formula, method, result
hexagonal Ru(101̄0) on a cubic LaP(100) substrate, r²SCAN+rVV10, shortest distance across 2.28 Å; interface dipole 1.35 eV
MAX-phase Ti₂AlN(0001) on a tetragonal InGaP₂(100) [zincblende (110)] substrate, r²SCAN+rVV10, shortest distance across 2.35 Å; interface dipole 0.26 eV
Fm-3m LaSe(100) on Pnma Mg2SiO4(100), r²SCAN+rVV10, shortest distance across 2.65 Å; interface dipole 0.59 eV
cubic NdSe(100) on a cubic SrS(100) substrate, r²SCAN+rVV10, shortest distance across 2.97 Å; interface dipole 0.66 eV
trigonal Ta₂C(011̄1) on a monoclinic SrBi₂O₄(100) substrate, r²SCAN+rVV10, shortest distance across 1.92 Å; interface dipole 2.51 eV
cubic TaC(100) on a cubic HfO₂(111) substrate, r²SCAN+rVV10, shortest distance across 2.04 Å; interface dipole 0.14 eV
TaN(101̄1) (P6̄m2) on a monoclinic YTaO₄(010) substrate, r²SCAN+rVV10, shortest distance across 2.01 Å; interface dipole 0.76 eV
hexagonal NaO(101̄0) on a cuprite Cu₂O(110) substrate, r²SCAN+rVV10, shortest distance across 1.85 Å